Computed values

a-In-Ga-Zn-O (In:Ga:Zn = 5:1:3) containing an H_i defect, 6-site average, hydroxyl O surrounded by 2 In and 1 Zn by hybrid DFT (HSE06) (remark: a learned potential made the glass; not checked against measurements) → Em,min for one proton hop to another O, q = +1 0.92 eV
Mo3Si in Pm-3n, Si vacancy by RPBE + dilute-defect thermodynamics (remark: not checked against measurements) → effective energy of formation of the defect at low temperature, stoichiometric crystal 2.83 eV
gaseous GaH2(NMe2), name: (dimethylamido)dihydridogallium by binary-encounter-Bethe (BEB) theory on Hartree-Fock orbitals with an ωB97M-V threshold (remark: not checked against measurements) → electron-impact ionization rate constant (Maxwellian EEDF, Te = 2 eV) 4.1e-16 m³/s, electron-impact ionization rate constant (Maxwellian EEDF, Te = 3 eV) 2.8e-15 m³/s, electron-impact ionization rate constant (Maxwellian EEDF, Te = 5 eV) 1.6e-14 m³/s, electron-impact ionization rate constant (Maxwellian EEDF, Te = 10 eV) 8.1e-14 m³/s
SiH2F2* → SiHF2* + H* step on the Ni-terminated δ-Ni2Si(100) slab (axes b < a < c) by rev-vdW-DF2 (remark: not checked against measurements) → reaction energy relative to isolated adsorbed species, without coadsorbate interactions 0.05 eV
Si(100)-(2×1), with one NH2 and one H on each dimer, and every NH2 on the same side of the row, reaction Si-H* + SiMe3(NMe2) → Si-SiMe3* + HNMe2 (SiMe3(NMe2) = (dimethylamino)trimethylsilane), 1.18 nm² cell by rev-vdW-DF2//r2SCAN+rVV10 (remark: r2SCAN+rVV10 missed its lab check on barriers; a higher saddle may lie on the way; the saddle covers only part of the step) → surface reaction barrier starting from the adsorbed state 1.27 eV, transition-state energy relative to the separated reactants 0.78 eV
gaseous c-Si5H10⁻, doublet, anion of: cyclopentasilane by ωB97X-D3(BJ) → zero-point energy correction 2.271 eV
otherwise H-passivated Ge(110) surface, reaction PH3(g) → PH2* + H* (dissociative adsorption) at two bonded surface atoms (bare Ge and bare Ge), 1.36 nm² supercell by r2SCAN+rVV10 (remark: this method missed its lab check on barriers) → barrier height referenced to the adsorbed state 0.81 eV, transition-state energy relative to the separated reactants -0.06 eV, reverse barrier 1.59 eV
gas-phase dissociation GeMe3(O2CH) → GeMe2(O2CH) + CH3 by PBE0-D3(BJ)//ωB97X-D3(BJ) (remark: not checked against measurements) → bond dissociation energy D_0 3.39 eV